WMo5 (space group P2/m) by DFT (PBEsol) -> mean bond length between the W site and its 8 nearest neighbours 2.719 Å
TiW7 (space group P2/m) by DFT (r2SCAN) -> mean bond length between the W site and its 8 nearest neighbours 2.745 Å